First-principles data

tetragonal Co₅Mo₃ [P4/mmm]; r2SCAN; density of states within about 0.4 eV of the Fermi level: 0.730 states/eV per atom; spin polarisation near the Fermi level: -22.20 %; largest spin moment on one atom: 1.897 μB
monoclinic Al₃AsS₃ [Cm]; r2SCAN; onset of strong absorption (10 per μm): 3.959 eV; reflectance at 589 nm: 18.43 %; refractive index at 589 nm: 2.505; extinction coefficient at 589 nm: 0.006; refractive index at 193 nm: 2.344; extinction coefficient at 193 nm: 2.215
tetragonal GdNi₂P₂ [I4/mmm], +0.8% strain applied along the [100] axis; r2SCAN; density of states within about 0.2 eV of the Fermi level: 0.310 states/eV per atom; spin polarisation near the Fermi level: 1.17 %; largest spin moment on one atom: 6.781 μB
Ba2Cu2NiO2Se2 [I4/mmm]; r2SCAN; magnetic moment: 0.1 μB/atom
trigonal Mg₂Au₂AsSb [P3m1]; MACE-MPA-0 (machine-learned potential) (remark: without LO-TO splitting); highest zone-center phonon: 178 cm-1
tetragonal Co₂NbGe₂ [P4/mbm]; r2SCAN; volume: 13 Å³/atom
cubic Pd₇Tl [Fm3̄m]; PET-MAD-S 1.6 (machine-learned potential); formation energy: -0.1 eV/atom
monoclinic MgLi₂SiS₂Se₂ [C2]; PBEsol; electron effective mass: 0.28 m_e
cubic IrRu₇ [Fm3̄m]; LDA; density of states within about 0.2 eV of the Fermi level: 1.006 states/eV per atom
tetragonal Fe₂NiPd [P4/nmm]; LDA; magnetic moment: 1.5 μB/atom
tetragonal Ni₃Pt₅Si₄ [I4̄2m], ordering with I4̄2m symmetry, 42% of pairs unlike; LDA; volume: 14 Å³/atom
HfTiZr4Sn4 [P4/m]; HSE06; formation energy: -0.5 eV/atom